When V_O (q = 0) (next to 3 Sc and 1 Y) in monoclinic Y4Sc2O9 (C2/m) (30-atom host supercell, chemical potentials taken from the elemental phases) is calculated with PBEsol, the ΔEf is 6.27 eV.
When V_Zn (q = 0) (site 3 of 4) in trigonal Mg3IrZn8 (P3m1) (36-atom host supercell, chemical potentials taken from the elemental phases) is calculated with PET-OMat-S (machine-learned potential), the ΔEf is 0.25 eV.
When triclinic NaLiMnIBr3 (P1) is calculated with PBEsol, the speed of sound (longitudinal, polycrystalline) is 1.669 km/s, the transverse sound velocity vt of the polycrystalline aggregate is 0.831 km/s and the θD^el is 87.02 K.
When triclinic PdFe2Cu2Ni2 (P-1) is calculated with MACE-MPA-0 (machine-learned potential), the transverse sound velocity vt of the polycrystalline aggregate is 2.626 km/s and the θD^el is 379.5 K.